Simulation summary

Within DFT-HSE06, cubic LaYAuZn (F-43m, no. 216) is found to have a density of states within about 0.4 eV of the Fermi level of 0.644 states/eV per atom.

cubic IrCoGe2 (Fm-3m, no. 225) was studied in PET-OMat-S (machine-learned potential) (remark: without LO-TO splitting), where its highest zone-center phonon frequency equals 178 cm⁻¹.

Within DFT-r2SCAN, I_Tl^0 in rhombohedral TlIO3 (R3m, no. 160) (45-atom supercell) is found to have a net spin moment of the cell of 2 μB.

tetragonal AuCu4 (I4/mmm, no. 139) was studied in PET-OMat-S (machine-learned potential), where its lowest optical phonon at the zone centre (negative if imaginary) equals 77.89 cm⁻¹.

monoclinic Ga6PAs5 (C2, no. 5) was studied in HSE12, where its computed band gap equals 1.79 eV.

Within DFT (LDA), Ir_Rh in rhombohedral SrRhZnIn (R3m, no. 160) (1 out of 8) is found to have a density of states within about 0.4 eV of the Fermi level of 0.546 states/eV per atom.

Within DFT-r2SCAN, tetragonal CoNi5Cu4 (P4/mmm, no. 123) is found to have a density of states within about 0.4 eV of the Fermi level of 1.031 states/eV per atom, a spin polarisation near the Fermi level of -51.15 % and a largest spin moment on one atom of 2.026 μB.

Within rev-vdW-DF2, Co5Pt3Ni6 (P3m1) is found to have a density of states within about 0.4 eV of the Fermi level of 1.278 states/eV per atom, a spin polarisation near the Fermi level of -63.18 % and a largest spin moment on one atom of 1.775 μB.

Within DFT-r2SCAN, monoclinic GaAlAs2 (Pm, no. 6) is found to have a computed widest gap near the Fermi level of 1.663 eV and a computed gap between filled and empty levels of 1.663 eV.

Within PET-OMat-S+D3(BJ) (machine-learned potential), As_C in hexagonal YAlCO (P63mc, no. 186) (1 out of 8) is found to have a substitution energy of 0.08 eV.

Ag_i^0 in orthorhombic RbAgO2 (Pmmm, no. 47) (32-atom supercell) was studied in PBEsol+D3(BJ) (remark: doubtful: the moment doesn't fit the electron count, so bands are partly filled on this k-mesh), where its net spin moment of the cell equals 0.852 μB and its largest spin moment on one atom equals 0.071 μB.

Within HISS, the (001) face of orthorhombic HfCoSi (Pnma, no. 62) (7.0 Å slab) is found to have a computed band gap of 0.00 eV.